Calculated properties

A Ga(Mg) center in rhombohedral MgTa₂N₄ (space group R3̄) was studied in the study of a defect in HSE06 (with r²SCAN's lattice and size correction), where its Ga's donor level below the conduction-band bottom, by HSE06 equals 0.56 eV, its defect's acceptor level by HSE06, above the valence-band top equals 3.79 eV and its defect's deepest level by HSE06, from the nearer band edge equals 0.56 eV.